orthorhombic ZnBeSe2 (#26) was studied in r2SCAN+rVV10, where its shear modulus equals 40 GPa and its Young's modulus equals 101 GPa. Within r²SCAN, Na2Pt2B (P4/mbm) is found to have a volume of 16.0 Å³/atom. tetragonal SrLaMgFeO5 (#99) (ion: H, by: interstitial, directions: 1) was studied in a learned potential (on structures that it relaxed and DFT didn't), where its migration barrier for interstitial H along the easiest path, by a learned potential equals 0.24 eV. Within r²SCAN, tetragonal Mn5B2As (#140) is found to have a lead of parallel spins over the best other order of 15 meV per magnetic atom. Within r²SCAN, tetragonal Sc2GaTe (#141) is found to have a net moment of 0.00 μB/atom. monoclinic Ca3HgO2(O2)2 (#5) was studied in r²SCAN, where its net moment equals 0.00 μB/atom. Within r²SCAN, monoclinic BaZn3Al2 (#5) is found to have a density of 5.24 g/cm³, an energy above competing phases of 37 meV/atom, a cohesive energy of 2.51 eV/atom and a states at Fermi level of 0.24 per eV per atom. triclinic Sc6HfNb5O24 (#2) was studied in r²SCAN, where its energy of formation equals -3.34 eV/atom. Ag24GaSi7O32 (R3) was studied in r²SCAN, where its volume equals 13.1 Å³/atom. Experimentally, Y2O3 (Ia-3) has a band gap of 5.6 eV (approximate). Gd2S3-type Y2O3 was studied in HSE06, where its computed band gap equals 4.28 eV. The (100) surface plane of orthorhombic TiNiCu2 (#59) (spin-unpolarized) was studied in r²SCAN, where its work function equals 4.56 eV. Within r²SCAN, cubic Fe12Rh16Ga3 (#225) is found to have a largest atomic moment of 3.44 μB, a magnetisation of 1.48 T, a size of the spin polarisation at Fermi level of 58 % and a lead of parallel spins over the best other order of 57 meV per magnetic atom. triclinic Ca15Ag16Zn(PO4)16 (#1) was studied in r²SCAN, where its density equals 4.73 g/cm³, its energy above competing phases equals 24 meV/atom and its cohesive energy equals 5.15 eV/atom. Within r²SCAN, trigonal Nd8Al3N6 (#164) is found to have a shear modulus of 70 GPa and a Young's modulus of 173 GPa. Within r²SCAN, cubic BaRhSb (#198) is found to have a shear modulus of 19 GPa and a Young's modulus of 51 GPa. tetragonal Zr4TaC5 (#87) was studied in r²SCAN, where its shear modulus equals 192 GPa and its Young's modulus equals 460 GPa. orthorhombic BaAu2SnSe4 (#23) was studied in r²SCAN, where its computed band gap equals 1.02 eV. Within r2SCAN+rVV10, rhombohedral MgGa2Te4 (#166) is found to have a bulk modulus of 29 GPa. Within r2SCAN+D4, monoclinic Y4As2S3 (#10) is found to have a net moment of 0.00 μB/atom. trigonal FeSn2(CN)6 (#147) was studied in r2SCAN+rVV10, where its shear modulus equals 18 GPa and its Young's modulus equals 42 GPa. Within r²SCAN, Ti9Be4C9 (R-3m) is found to have a bulk modulus of 241 GPa. Within HSE06, Bi(TeO3)I (Pmn21) is found to have an energy of formation of -0.91 eV/atom. Within r²SCAN, the (0001) surface plane of trigonal Hf2CSb2 (#164) is found to have a surface energy of 0.06 J/m2. Within r²SCAN, rhombohedral YHf3TiRu5 (#160) is found to have an energy of formation of -0.71 eV/atom. rhombohedral CoAl3O6 (#148) was studied in r²SCAN, where its net moment equals 0.00 μB/atom. monoclinic La5Y5Th5H4O20F6 (#8) was studied in HSE06, where its net moment equals 0.00 μB/atom. Within r²SCAN, monoclinic SnSiO3 (#13) is found to have a shear modulus of 34 GPa and a Young's modulus of 81 GPa. cubic TlPaO3 (#221) was studied in r2SCAN+rVV10, where its bulk modulus equals 151 GPa. TiW2Cd (P4/nmm) was studied in r²SCAN, where its bulk modulus equals 152 GPa. Within r²SCAN, cubic MnFe6Si (#200) is found to have a bulk modulus of 148 GPa. monoclinic SrFe7Sc15InS32 (#8) was studied in HSE06, where its computed band gap equals 2.16 eV. orthorhombic Nb2ReRuAu2 (#51) was studied in r²SCAN, where its volume equals 16.5 Å³/atom.